DFT results

PBEsol0 run on orthorhombic C3H3IO2 (Cmce, orthorhombic), at 1.5 GPa finished: calculated band gap = 4.06 eV